Task: estimate the SevenNet-l3i5 (machine-learned potential) result for SnPbZnMgSe$_{4}$ (P2/m) (remark: without LO-TO splitting).
Answer: highest zone-center phonon frequency 193 cm-1